DFT results

compound & symmetry & case & theory & remark & result \\
\hline
wurtzite-stannite Cu$_{2}$GeS$_{4}$Zn & Pmn2$_{1}$ & substitutional iron impurity at the copper site (Fe$_\text{Cu}$), 1 of 8 replaced & r2SCAN+rVV10 & doubtful: it includes the strain energy of another functional's geometry & substitutional energy 0.6 eV \\
orthorhombic SrTe$_{4}$Y$_{2}$ & Cmcm & - & r2SCAN meta-GGA & - & V/N 35 Å³/atom \\